DFT results

At the RPBE level, monoclinic BeAl4B2O10 (P21/c, no. 14) (compare: mixture) shows a V_0 (RPBE) of 8.27 Å³/atom and a RPBE enthalpy of formation ΔH_f at 0 K of -2.559 eV per atom.